{"formula": "ZrTiCo2Ni2Zn2", "sg": "P-4m2", "xc": "SevenNet-0 (machine-learned potential)", "remark": "doubtful: the cell and its end members may not have kept one structure", "formation energy referenced to the I4̄m2 phases of TiCoNiZn and ZrCoNiZn [meV per atom]": -4.023}
{"formula": "orthorhombic Co₄Ni₄Ti₃Zn₄Zr", "sg": "I222", "xc": "BEEF-vdW", "remark": "doubtful: it includes the strain energy of another functional's geometry", "formation energy referenced to the I4̄m2 phases of TiCoNiZn and ZrCoNiZn [meV per atom]": 6.879}